Calculated properties

compound & space group & case & functional & valence band maximum below the vacuum level [eV] \\
\hline
BiSbBr$_{6}$ & R3 & ultrathin sheet, 1 ML & PBE+D3(BJ) & 6.76 \\
BP & P$\bar{6}$m2 & ultrathin sheet, 1 ML & rev-vdW-DF2 & 5.24 \\